First-principles data

bare m-HfO2(001) surface, etch step CHF3(g) → CHF2 (on 1 Hf and 1 O) + F (on 2 Hf) (CHF3 breaking its C-F bond), cell area 1.06 nm² by rev-vdW-DF2//r2SCAN+rVV10 (remark: not checked against measurements; the surface is metastable, as it has a lower form) => reaction barrier with respect to the adsorbed reactant 0.66 eV, transition-state energy relative to the separated reactants 0.20 eV, Ea,rev 3.03 eV, overall energy barrier (largest energy rise from any state to any later state) 0.66 eV
rutile GeO2 (P42/mnm, No. 136), substitutional As on the Ge site (As_Ge) by DD-RSH-CAM (remark: a lower state may be missing; the host's gap may be too wide; this method missed its lab check) => (+1/−1) thermodynamic transition level above the valence band edge 4.74 eV, (+1/−1) thermodynamic transition level below the conduction band edge 0.50 eV
product surface of O-H* + MoOCl4 → O-MoOCl3* + HCl on methylated amorphous SiO2 (a model for SiOCH with 2.8 Si-CH3 and 1.4 OH per square nanometer), reaction MoOCl3* + H2 → MoHCl3(OH)*, cell footprint 1.45 nm², gas pressure set to 10 Pa by transition-state theory on r2SCAN+rVV10 (remark: not checked against measurements; one patch of a glass that a learned potential made; the product can fall back, so it assumes a further step that takes 1 s; the reference surface relaxed to a lower form; the slab may have a lower form; with estimated vibrations) => log10 of the net rate per site in s⁻¹ at 150 °C, ignoring competing reactions -21.4, log10 of the net rate per site in s⁻¹ at 250 °C, ignoring competing reactions -19.1, log10 of the net rate per site in s⁻¹ at 350 °C, ignoring competing reactions -17.9, log10 of the net rate per site in s⁻¹ at 450 °C, ignoring competing reactions -17.0
Si(111):Cl (1 Cl on each outermost Si), recoil ejection of Cl from the surface, chlorine at the very top of the slab, attached through 1 Cl–Si bond, recoiling perpendicularly outward, 0 K, 1.15 nm² cell by r2SCAN+rVV10 on r2SCAN geometries (remark: the same calculation in r2SCAN missed its lab check on differences between elements' cohesive energies) => E_removal (neutral Cl to infinite separation, unrelaxed) 4.17 eV
NH2/NH3-terminated AlN(0001), with NH2 on 3/4 and NH3 on 1/4 of the topmost Al atoms, reaction N-H* + Ru(cymene)(chd) → N-Ru(chd)(cymene·H)* (Ru(cymene)(chd) = (1,3-cyclohexadiene)(p-cymene)ruthenium), cell footprint 1.00 nm², gas pressure set to 10 Pa by transition-state theory on HSE06-D3(BJ)//r2SCAN+rVV10 (remark: r2SCAN+rVV10 missed its lab check on sticking probabilities; a lower path may exist; crowded by its periodic images; the polar slab has an unscreened field; with estimated vibrations) => base-10 logarithm of the unimolecular rate constant from the adsorbed state in s⁻¹ at 250 °C -14.7
amorphous Si3N4 with 4.3 NH2 and 4.3 NH per nm², reaction Mo(PhEt)2 → Mo(PhEt)* + PhEt (Mo(PhEt)2 = bis(ethylbenzene)molybdenum) at a full inhibitor layer of acetylacetone (enol) (bound by Hacac + NH2* → C5H7O2* + NH3; 3.4 per nm²), less one molecule per cell,, 1.16 nm² cell by rev-vdW-DF2//r2SCAN+rVV10 (remark: not checked against measurements; its edge-sharing tetrahedra may be unusually reactive; one patch of a glass that a learned potential made; the slab has a lower form) => reaction energy including product desorption, relative to the separated reactants 2.28 eV
a-SiOC (9 at.% C, H-free, Si42C10O64 supercell), one HCl molecule, most stable site in a single supercell, center 3.31 Å from the nearest unperturbed host atom, shortest guest–host distance d(H–O) = 2.15 Å by r2SCAN+rVV10 (remark: not checked against measurements; the glass is a bond-switching model; for the intact gas, which may also react with the glass) => binding energy of the dissolved species in the host (free gas as zero, negative if bound) -0.48 eV, zero-point energy (ZPE) contribution to the energy of solution 0.04 eV
an isolated pair of neutral Na and Kr atoms, lowest electronic state found, relative to the separate atoms by scalar-relativistic Hartree-Fock (remark: not checked against measurements) => interatomic potential at 0.2 Å 7624.0 eV, interatomic potential at 0.25 Å 4802.5 eV, interatomic potential at 0.3 Å 3151.6 eV, interatomic potential at 0.35 Å 2145.2 eV, interatomic potential at 0.4 Å 1515.1 eV, interatomic potential at 0.45 Å 1108.7 eV
F(ads) on the W (110) facet, F areal density 1.8 nm⁻², minimum-energy site by BEEF-vdW on rescaled rev-vdW-DF2 geometries (remark: the same calculation in rev-vdW-DF2 missed its lab check on pure metals) => adsorption energy (F taken from gaseous HF minus ½ H2, negative if exothermic) -1.17 eV
(Mg, Ti)-codoped w-AlN with Mg on 8.33% and Ti on 8.33% of cation sites, ε = 0% (biaxial), (0001) film, Al40Mg4Ti4N48 SQS supercell, collective wurtzite-to-wurtzite inversion via the layered-hexagonal geometry by r2SCAN+rVV10 => V/N_cation at the transition state 18.88 Å^3, axial ratio c/a of the saddle-point configuration 1.399, calculated electronic band gap (at the transition state) 1.3 eV
aqueous cleavage of the Si-B bond of SiH2(OH)-BH3⁻ (a cluster model of boron-doped silicon) by water, pure water, 3 explicit water molecules added, direct reaction, no adduct formed by ωB97M-V/SMD//B3LYP-D4 (remark: this method missed its lab check; the change with temperature is unreliable) => Gibbs free energy of activation ΔG‡ at 80 °C for the greatest climb from the reactants or any previously reached minimum 155.2 kJ mol⁻¹, log10 of the Eyring rate constant per bond (s⁻¹) in pure water at 80 °C -10.1, Gibbs free energy of activation ΔG‡ at 160 °C for the greatest climb from the reactants or any previously reached minimum 168.1 kJ mol⁻¹, log10 of the Eyring rate constant per bond (s⁻¹) in pure water at 160 °C -7.3
cubic BAs (F-43m), N on As's site, neutral, 1e20 defects/cm³ by PBEsol (partly with r2SCAN force constants) + T-matrix and Boltzmann transport (remark: the same calculation in r2SCAN missed its lab check) => lattice thermal conductivity κL at 300 K in the mass-only approximation for defect scattering 225 W m-1 K-1, phonon thermal conductivity at 300 K with defect-induced force-constant changes but no mass difference 282 W m-1 K-1
gas-phase dissociation Zn(NEtMe)2 → Zn(NEtMe) + NEtMe by ωB97M-V//ωB97X-D3(BJ) (remark: not checked against measurements) => energy required to break the bond at T = 0 K 3.05 eV
gas-phase dissociative ionization e⁻ + SeMe(SiH3) → SeMe + SiH3⁺ + 2 e⁻ by PBE0-D3(BJ)//ωB97X-D3(BJ) (remark: not checked against measurements) => thermochemical threshold Eth(0 K) 11.29 eV
product-side complex on the gas-phase ligand-exchange pathway from RhCl3 + Al(CH3)3 to Rh(CH3)Cl2 + Al(CH3)2Cl, S = 0 by ωB97X-D3(BJ) => Al–Cl separation for the bond created by the reaction 2.11 Å, Mayer bond order of the new Al–Cl bond made by the reaction 1.16
alpha-Al2O3 (R-3c, No. 167), C interstitial defect (C_i), charge +3, spin 1/2, about C1 symmetry, nucleus: Al with 6 O at 1.83 to 2.05 Å, 2.36 Å from the atom with the most spin by PBEsol on HSE06 geometries (remark: a lower, rearranged state exists) => ²⁷Al CQ 4.57 MHz, Voronoi atomic spin population ρ 0.007 electrons
attack by the O atom of aqueous NH2OH on Ga2O3 (modeled by the Ga(OH)2(H2O)-OGa(OH)2(H2O) cluster) with rupture of the Ga–O bond, with 3 extra explicit water molecules and 1 M etchant, route where the new group first attaches to the metal by ωB97M-V/C-PCM//B3LYP-D4 (remark: this method missed its lab check; the metal has fewer neighbors than in many solids, so may react far more easily than its film; the metal may hold too few waters; ωB97M-V's barriers on metals are below measured ones; forms with a further bridge, which can be much lower, were left out) => Gibbs free energy of activation ΔG‡ at 25 °C for the greatest climb from the reactants or any previously reached minimum 44.0 kJ mol⁻¹, common logarithm of the transition-state theory (TST) rate per bond per second in 1 molar etchant at 25 °C 5.1
clean Ru(0001), (benzene)(1,3-cyclohexadiene)ruthenium adsorbed on a full inhibitor layer of acetylacetone (enol) (bound by Hacac → C5H7O2* + ½ H2; 2.5 per nm²), supercell area of 1.57 nm² by r2SCAN+rVV10 => shortest hydrogen–oxygen distance, from the molecule to an inhibitor 2.27 Å, vertical position of the precursor's Ru atom relative to the topmost non-hydrogen atom of the unperturbed layer, positive above 0.0 Å, q_Bader of the adsorbed molecule 0.00 e
P substituting for one Ti atom at a depth of 4.2 Å in Al-terminated γ-TiAl(110), indices given with respect to the four-atom unit cell by r2SCAN+rVV10 on rescaled rev-vdW-DF2 geometries (remark: the same calculation in rev-vdW-DF2 missed its lab check on pure metals; the slab may have a lower magnetic state) => formation energy of substitutional P at the Ti site relative to PH3(g) − 3/2 H2(g) and Ti(s) -0.27 eV
gaseous Fe(OAc)2, name: bis(acetato)iron by binary-encounter-Bethe (BEB) theory on Hartree-Fock orbitals with an ωB97M-V threshold (remark: not checked against measurements; Hartree-Fock's electronic state may differ from DFT's) => peak electron-impact total ionization cross section (TICS) 15.9 Å², energy of the electron-impact ionisation cross-section maximum 97 eV
the gas-phase reaction CrO2Et2 → CrO2HEt + C2H4 by r2SCAN-D4//ωB97M-V (remark: not checked against measurements) => enthalpy of activation, ΔH‡, at T = 298 K for one step 146.1 kJ mol⁻¹
S at the Σ13 (320)[001] symmetric tilt grain boundary in fcc Cu, 1.45 solute atoms per nm² by RPBE (remark: the same calculation in r2SCAN missed its lab check) => segregation energy at the most stable site, relative to the most stable site in bulk Cu (negative = bound) -0.74 eV
gaseous Zn(NEt2)⁻, singlet, anion of: (diethylamido)zinc by ωB97X-D3(BJ) => ZPE 3.698 eV
NMe3 adsorbed on bare NiSi(010), in the setting Pnma, whose b is the shortest axis, undissociated, 0.89 molecules/nm² by r2SCAN+rVV10 (remark: not checked against measurements; the thin slab distorts) => adsorption energy (negative if bound) -1.50 eV